Calculated properties

crystal	space group	system	theory	result
lead niobium oxide (Pb₃Nb₄O₁₃)	R3m, rhombohedral	-	HSE06 hybrid DFT	computed direct band gap 3.94 eV
thallium scandium fluoride (Tl₃ScF₆)	C2/m, monoclinic	no spin	r2SCAN meta-GGA	computed direct band gap 4.02 eV
sodium silver chloride (NaAgCl₄)	P2₁/c, monoclinic	-	HSEsol	computed direct band gap 2.15 eV; density ρ 2.94 g/cm^3; ΔE vs. competing phases 35 meV per atom
potassium iron fluoride (K₂FeF₅)	C2/m, monoclinic	-	r²SCAN+U	computed direct band gap 4.01 eV